DFT results

According to r2SCAN meta-GGA, an O atom (bonded to 3 Al at 1.85 to 2.10 Å and 1 W at 2.11 Å; 2.1 Å into the amorphous Al2O3 from the electrode's outer plane) in a stack of amorphous Al2O3 between W(110) electrodes with 6.2 more O per nm² (remark: one small model of the interface; the stack has a lower, rebuilt form) has a Bader partial charge q of oxygen (ground state) of -1.63 e and a number of screening electrons drawn onto the core-hole atom in states within roughly 1 eV of the Fermi energy of -0.01.
According to r2SCAN meta-GGA, an O atom (bonded to 1 Ti at 1.78 Å and 1 Zr at 2.04 Å with an angle of 149°; 2.0 Å from the defect's centre; 2.0 Å into the monoclinic ZrO2(010) from the electrode's outer plane) at a Ti vacancy (in the electrode's outer plane) in a stack of stack of ZrO2 (monoclinic, (010) orientation) between TiN(001) electrodes with its oxygen content raised by 5.5 atoms/nm² (remark: one small model of the interface; includes a wider rearrangement of the stack; atoms move off their sites) has a Bader partial charge q of oxygen (ground state) of -1.19 e and a number of screening electrons drawn onto the core-hole atom in states within roughly 1 eV of the Fermi energy of 0.00.
According to r2SCAN meta-GGA, Ir_Hf in monoclinic hafnium(IV) oxide (space group P2_1/c) (charge -3) has a q_Bader(O) for one atom 2.0 Å from the defect center (lower of 2 distinct values at this distance) of -1.25 e, a net Bader charge of one oxygen atom located 2.0 Å from the center of the defect, for the higher-valued of 2 kinds of site there of -1.18 e, a 2-atom average of the O net atomic charge (Bader) at 2.1 Å from the defect center of -1.23 e, a Q_Hf (Bader, single atom at r = 2.7 Å from the defect centre) of 2.54 e, a Q_Hf (Bader, single atom at r = 2.9 Å from the defect centre) of 2.59 e and an average Bader charge of 2 O atoms 3.1 Å from the defect center (lower-valued of 2 types at that distance) of -1.29 e.
At the r2SCAN meta-GGA level, the W_In–V_In pair in cubic diindium trioxide (charge 0, on the In site with 6 O at 2.18 Å and the In site with 6 O at 2.13 to 2.23 Å, atom: O with 1 W at 1.81 Å and 2 In at 2.25 to 2.48 Å, 1.8 Å from the defect) shows a ground-state q_Bader(O) of -1.08 e and a defect-induced change in the Bader charge on oxygen of 0.21 e.
According to r2SCAN meta-GGA, Au_Ga in β-gallium sesquioxide (charge 0, on the Ga site with 6 O at 1.94 to 2.07 Å, atom: O with 2 Ga at 1.86 to 1.98 Å and 1 Au at 2.02 Å, 2.0 Å from the defect) has a ground-state q_Bader(O) of -1.11 e and a defect-induced change in the Bader charge on oxygen of 0.19 e.
According to r2SCAN meta-GGA, La_Al in alpha-aluminum(III) oxide (space group R-3c) (charge 0, atom: O with 3 Al at 1.83 to 1.94 Å and 1 La at 2.48 Å, 2.5 Å from the defect) has a ground-state q_Bader(O) of -1.62 e and a defect-induced change in the Bader charge on oxygen of 0.05 e.
At the r²SCAN on r²SCAN+rVV10 geometries level, an O atom (bonded to C, and to Ta of the surface) of intact adsorbed HCOOH on bare cubic TaN(100), distorted (coverage 0.65 per nm²) (remark: the thin slab distorts; the surface is metastable, as it has a lower form; at best metastable, as a reacted form is lower) shows a ground-state partial charge on O from Bader analysis of -1.23 e, a Bader charge of O with the core hole (hole charge included) of -0.73 e and a number of electrons gained by the adsorbate on core-hole formation from Bader analysis, which overestimates the charge transfer of 0.53.
According to r²SCAN on r²SCAN+rVV10 geometries, a surface O atom (bonded to H and Ti; accepting an H bond from O, donating an H bond to O; 0.1 Å below the surface's top heavy atom; O-Ti 1.84 Å; one of 3 alike) of hydroxyl-covered anatase TiO2(001) with a terminal OH density of 4.7 × 10¹⁴ cm⁻² (remark: the real surface's full reconstruction is left out) has a ground-state partial charge on O from Bader analysis of -1.26 e, a Bader charge of O with the core hole (hole charge included) of -0.80 e and a range of initial-state O 1s core-level shifts among like atoms (max − min) of 0.17 eV.
According to r²SCAN on r²SCAN+rVV10 geometries, an O atom (in CO; bonded to C) of reacted CO (inserted into a surface Ge-Si bond) on H:Si0.5Ge0.5(100)-(2×1) with both atoms of every dimer singly H-terminated (coverage 0.82 per nm²) (remark: one random arrangement of the alloy; other products may be lower; less sure, as electrons probably drifted into a level that the hole pulls down) has a Bader charge of O with the core hole (hole charge included) of -0.69 e and a number of electrons gained by the adsorbate on core-hole formation from Bader analysis, which overestimates the charge transfer of 0.78.
At the r2SCAN meta-GGA level, the Hf_Si–V_O pair in low quartz (silicon(IV) oxide) (charge 0) (remark: the vacancy's electrons may be shared out unevenly) shows a Q_O (Bader, single atom at r = 3.9 Å from the defect centre) of -1.62 e and a Q_Si (Bader, single atom at r = 4.5 Å from the defect centre) of 3.23 e.
According to r2SCAN meta-GGA, O_i in baddeleyite (zirconium(IV) oxide) (charge 0, on the O site with 3 Zr at 2.05 to 2.16 Å) has a 2-atom average of the O net atomic charge (Bader) at 2.6 Å from the defect center of -1.35 e, a 2-atom average of the O net atomic charge (Bader) at 2.7 Å from the defect center of -1.30 e, a 2-atom average of the O net atomic charge (Bader) at 2.9 Å from the defect center of -1.35 e, a Q_Zr (Bader, single atom at r = 3.1 Å from the defect centre) of 2.66 e, a Q_O (Bader, single atom at r = 3.1 Å from the defect centre) of -1.36 e and a Q_Zr (Bader, single atom at r = 3.2 Å from the defect centre) of 2.66 e.
At the r²SCAN on r²SCAN+rVV10 geometries level, an O atom (in ClMoO2; bonded to Mo; one of 2 alike) of the adsorbed product of the step Si-H* + MoO2Cl2 → Si-MoO2Cl* + HCl on Si(110), with one H on each top Si atom (coverage 0.80 per nm²) (remark: the product may have lower forms; less sure, as electrons probably drifted into a level that the hole pulls down) shows a Bader charge of O with the core hole (hole charge included) of -0.54 e and a number of electrons gained by the adsorbate on core-hole formation from Bader analysis, which overestimates the charge transfer of 0.60.
At the r2SCAN meta-GGA level, B_Be in wurtzite beryllium monoxide (space group P6_3mc) (charge +1, atom: O with 1 B at 1.51 Å and 3 Be at 1.73 Å, 1.5 Å from the defect) shows a ground-state q_Bader(O) of -1.69 e and a defect-induced change in the Bader charge on oxygen of 0.03 e.
According to r²SCAN on r²SCAN+rVV10 geometries, a surface O atom (bonded to 4 La; 1.1 Å below the adsorbate-free surface's top heavy atom) beside reacted acetic acid (split into C2H3O2 (on La) and H (on O)) on adsorbate-free hexagonal La2O3(0001) (coverage 0.83 per nm²) (remark: other products may be lower) has a ground-state partial charge on O from Bader analysis of -1.34 e.
At the r²SCAN on r²SCAN+rVV10 geometries level, an O atom (bonded to C and Si, and to Ga of the surface) of intact adsorbed Si(OEt)4 on amorphous InGaZnO4 with 6.9 OH groups/nm² (coverage 0.86 per nm²) (remark: one small patch, and a learned potential made the glass; the surface is metastable, as it has a lower form; partly dissociated, with a bond stretched by over 18%; a bond of the surface opens) shows a ground-state partial charge on O from Bader analysis of -1.28 e, a Bader charge of O with the core hole (hole charge included) of -0.76 e and a number of electrons gained by the adsorbate on core-hole formation from Bader analysis, which overestimates the charge transfer of 0.21.
At the r2SCAN meta-GGA level, Cu on Zn's site next to Sn on Zn's site in wurtzite ZnO (space group P63mc) (charge +1, atom: O with 1 Sn at 1.98 Å and 3 Zn at 2.05 to 2.10 Å, 2.0 Å from the defect) shows a ground-state q_Bader(O) of -1.26 e and a defect-induced change in the Bader charge on oxygen of 0.01 e.